DFT results

CaHfB4C4 (#83) (in the unit cell of CaTiB4C4) was studied in DFT (PBEsol), where its mean distance to the nearest neighbour equals 1.716 Å and its mean distance from the Hf site to its 16 nearest neighbours equals 2.572 Å.

An atomically thin sheet of hafnium(IV) telluride (in the unit cell of VTe2) was studied in DFT (PBEsol), where its mean distance to the nearest neighbour equals 2.824 Å, its height between the outermost atoms equals 3.945 Å and its mean distance from the Hf site to its 6 nearest neighbours equals 2.824 Å.

Within DFT (PBE), W4BSe (#119) (in the unit cell of W4BS) is found to have a mean distance to the nearest neighbour of 2.276 Å and a mean distance from the Se site to its 6 nearest neighbours of 2.340 Å.

Within DFT (PBEsol), cubic boron monoarsenide (+3.38% shear, axes [001] and [110]) is found to have a mean distance to the nearest neighbour of 2.049 Å, a shortest distance from As to its first shell of neighbours of 2.049 Å and a longest distance from As to its first shell of neighbours of 2.090 Å.